Computed values

TS3 for Si–N cleavage in Si(NH<sub>2</sub>)<sub>3</sub>-NH<sub>2</sub> (Si3N4 cluster model) by OH⁻ in water, 6 further explicit waters, etchant at 1 mol/L, associative path; at this point: Si-N breaks and H transfer; B3LYP-D4/C-PCM; distance between the central Si and the leaving N: 2.445 Å; absolute value of the imaginary frequency: 154 1/cm
TS1 for HF cleavage of the Si-N bond in Si(NH<sub>2</sub>)(OH)<sub>2</sub>-NHSiH<sub>3</sub>, a Si3N4 cluster model, in the presence of HCl in water, 3 further explicit waters, etchant at 1 mol/L, its parts already together, associative path; at this point: Si-F forms and H transfer; B3LYP-D4/C-PCM; distance between the central Si and the leaving N: 1.700 Å; absolute value of the imaginary frequency: 181 1/cm; internuclear distance of the nascent Si–F bond: 2.368 Å; angle of the bond being formed to the leaving-group bond: 80 degrees
second TS of Si-N bond breaking in the Si₃N₄ model cluster Si(NHSiH<sub>3</sub>)(NH<sub>2</sub>)<sub>2</sub>-NHSiH<sub>3</sub> by OH⁻ together with N(CH<sub>3</sub>)<sub>4</sub>⁺ in aqueous solution, 3 further explicit waters, etchant at 1 mol/L, its parts already together, associative path; at this point: H transfer; B3LYP-D4/C-PCM; distance between the central Si and the leaving N: 1.759 Å; absolute value of the imaginary frequency: 951 1/cm
sixth transition state in the aqueous cleavage of the Si-N bond of Si(NH2)2(OH)-NHSiH3 (a cluster model of silicon nitride) by H3PO4, 4 further explicit waters, etchant at 1 mol/L, associative path; at this point: Si-N breaks; B3LYP-D4/C-PCM; distance between the central Si and the leaving N: 2.823 Å; absolute value of the imaginary frequency: 65 1/cm
first intermediate of Si-N bond cleavage by H<sub>2</sub>F<sub>3</sub>⁻ in the silicon nitride cluster model Si(NH<sub>2</sub>)<sub>2</sub>(OH)-NH<sub>2</sub> in aqueous solution, 3 further explicit waters, etchant at 1 mol/L, associative path; at this point: adduct; B3LYP-D4/C-PCM; distance between the central Si and the leaving N: 1.719 Å; length of the new Si-F bond: 1.718 Å; entering group–reaction centre–leaving group bond angle: 92 degrees
intermediate II of the aqueous-phase hydrolysis of Si–N in SiF<sub>3</sub>–N(SiH<sub>3</sub>)<sub>2</sub> (silicon nitride cluster), 6 further explicit waters, in pure water, associative path; at this point: adduct; B3LYP-D4/C-PCM; distance between the central Si and the leaving N: 1.743 Å; length of the new Si-O bond: 1.666 Å; entering group–reaction centre–leaving group bond angle: 124 degrees
third transition state in the aqueous cleavage of the Si-N bond of SiF3-N(SiH3)2 (a cluster model of silicon nitride) by water (helped by acetic acid), 3 further explicit waters, etchant at 1 mol/L, associative path; at this point: H transfer; B3LYP-D4/C-PCM; distance between the central Si and the leaving N: 1.820 Å; absolute value of the imaginary frequency: 996 1/cm
the first transition state in the aqueous cleavage of the Si-N bond of Si(SiH3)2(NH2)-NHSiH3 (a cluster model of silicon-rich nitride) by HF2⁻, 3 further explicit waters, etchant at 1 mol/L, associative path; at this point: Si-F forms; B3LYP-D4/C-PCM; distance between the central Si and the leaving N: 1.718 Å; absolute value of the imaginary frequency: 84 1/cm; internuclear distance of the nascent Si–F bond: 2.262 Å; angle of the bond being formed to the leaving-group bond: 79 degrees
transition state 2 along the aqueous F⁻ pathway cleaving Si-N in Si(NH<sub>2</sub>)<sub>2</sub>(OH)-NHSiH<sub>3</sub>, a cluster representing silicon nitride, 4 further explicit waters, etchant at 1 mol/L, associative path; at this point: H transfer; B3LYP-D4/C-PCM; distance between the central Si and the leaving N: 1.937 Å; absolute value of the imaginary frequency: 871 1/cm
gas-phase protonolysis TS for SiH<sub>3</sub>N(CH<sub>3</sub>)<sub>2</sub> + CH<sub>3</sub>C(O)OH → SiH<sub>3</sub>OC(CH<sub>3</sub>)(O) + HN(CH<sub>3</sub>)<sub>2</sub>, singlet path; ωB97X-D3(BJ); breaking Si–N bond length: 1.82 Å; Si–N Mayer BO (bond being broken): 0.84; breaking H–O bond length: 1.24 Å; H–O Mayer BO (bond being broken): 0.55; distance between the Si and O atoms of the bond being made: 2.40 Å; MBO(Si···O) for the bond being formed: 0.23